Calculated properties

compound & symmetry & theory & remark & result \\
\hline
Ba4SrFeRu2O12 & P4 & r²SCAN+U & the magnetic order is undecided & largest atomic moment 3.80 μB; magnetisation 0.00 T \\
Na$_3$CaFe$_2$(PO$_4$)$_3$ & C2/m & r²SCAN+U & - & largest atomic moment 3.47 μB; magnetisation 0.00 T; lead of parallel spins over the best other order -2 meV per magnetic atom \\
copper(II) niobate (CuNb$_2$O$_6$) & I222 & r²SCAN+U & - & largest atomic moment 0.70 μB; magnetisation 0.00 T; lead of parallel spins over the best other order -4 meV per magnetic atom \\
CaNi$_4$O$_8$ & R$\bar{3}$m & r²SCAN+U & - & largest atomic moment 1.68 μB; magnetisation 0.00 T; lead of parallel spins over the best other order -3 meV per magnetic atom \\
TiTaCoNi & F$\bar{4}$3m & r2SCAN meta-GGA & - & largest atomic moment 1.56 μB; magnetisation 0.04 T; size of the spin polarisation at Fermi level 35 % \\
Mn2GeO6 & C2/m & HSE06 hybrid DFT & - & largest atomic moment 2.67 μB; magnetisation 0.74 T \\
Cu$_4$Zn$_5$CoS$_{10}$ & R3m & r2SCAN meta-GGA & - & largest atomic moment 2.28 μB; magnetisation 0.00 T; size of the spin polarisation at Fermi level 0.00 %; lead of parallel spins over the best other order -110 meV per magnetic atom \\
MnFe$_2$Co$_3$ & P$\bar{3}$m1 & r2SCAN meta-GGA & - & largest atomic moment 3.26 μB; magnetisation 2.37 T; size of the spin polarisation at Fermi level 79 %; lead of parallel spins over the best other order 210 meV per magnetic atom \\
MnFeS$_2$ & P$\bar{3}$m1 & r2SCAN meta-GGA & the magnetic order is undecided & largest atomic moment 4.18 μB; magnetisation 0.18 T; size of the spin polarisation at Fermi level 100 %; lead of parallel spins over the best other order -154 meV per magnetic atom \\
Ti$_3$Ta$_4$ & P6/mmm & r2SCAN meta-GGA & - & largest atomic moment 0.40 μB; magnetisation 0.20 T; size of the spin polarisation at Fermi level 26 %; lead of parallel spins over the best other order 6 meV per magnetic atom \\
CrB$_4$O$_6$N & P6$_3$/m & r²SCAN+U & - & largest atomic moment 2.42 μB; magnetisation 0.00 T; lead of parallel spins over the best other order -57 meV per magnetic atom \\
Cu$_4$Ni$_3$MoO$_8$ & R$\bar{3}$m & r2SCAN meta-GGA & the magnetic order is undecided & largest atomic moment 1.55 μB; magnetisation 0.39 T; size of the spin polarisation at Fermi level 100 %; lead of parallel spins over the best other order 4 meV per magnetic atom \\
Cd2NiMnO4 & P2/c & r²SCAN+U & - & largest atomic moment 4.25 μB; magnetisation 0.00 T; lead of parallel spins over the best other order -12 meV per magnetic atom \\
Fe$_4$Te$_5$ & P2/c & r2SCAN meta-GGA & - & largest atomic moment 3.19 μB; magnetisation 0.00 T; lead of parallel spins over the best other order -256 meV per magnetic atom \\
TiNbMn$_2$Ni$_4$Sb$_4$ & I$\bar{4}$ & r2SCAN meta-GGA & - & largest atomic moment 4.12 μB; magnetisation 0.54 T; size of the spin polarisation at Fermi level 15 %; lead of parallel spins over the best other order 16 meV per magnetic atom \\
Co$_4$Mn$_{19}$Se$_{14}$ & P$\bar{4}$m2 & r2SCAN meta-GGA & - & largest atomic moment 4.25 μB; magnetisation 0.34 T; size of the spin polarisation at Fermi level 73 %; lead of parallel spins over the best other order -88 meV per magnetic atom \\
FePdSi & P$\bar{6}$2m & r2SCAN meta-GGA & - & largest atomic moment 2.20 μB; magnetisation 0.00 T; size of the spin polarisation at Fermi level 0.00 %; lead of parallel spins over the best other order -71 meV per magnetic atom \\
Fe2NiH & P-3m1 & r2SCAN meta-GGA & - & largest atomic moment 2.61 μB; magnetisation 1.99 T; size of the spin polarisation at Fermi level 58 %; lead of parallel spins over the best other order 39 meV per magnetic atom \\
TlPb6BiNiSi6O21 & R3c & r2SCAN meta-GGA & the magnetic order is undecided & largest atomic moment 1.68 μB; magnetisation 0.04 T; lead of parallel spins over the best other order 0.0 meV per magnetic atom \\
CaLa4N4 & I4/m & r2SCAN meta-GGA & the magnetic order is undecided & largest atomic moment 0.05 μB; magnetisation 0.06 T; size of the spin polarisation at Fermi level 4 % \\
PbBiFeTiO$_6$ & R3 & r²SCAN+U & - & largest atomic moment 3.96 μB; magnetisation 0.00 T; lead of parallel spins over the best other order -13 meV per magnetic atom \\
MnNi2Al3 & P4/mmm & r2SCAN meta-GGA & the magnetic order is undecided & largest atomic moment 3.11 μB; magnetisation 0.46 T; size of the spin polarisation at Fermi level 1 %; lead of parallel spins over the best other order 2 meV per magnetic atom \\
Zn$_2$MnO$_3$ & Cmc2$_1$ & HSE06+D3 & - & largest atomic moment 4.03 μB; magnetisation 0.00 T; lead of parallel spins over the best other order -43 meV per magnetic atom \\
V$_2$Fe$_4$GeSi & Pmmm & r2SCAN meta-GGA & - & largest atomic moment 2.59 μB; magnetisation 1.06 T; size of the spin polarisation at Fermi level 10 %; lead of parallel spins over the best other order 72 meV per magnetic atom \\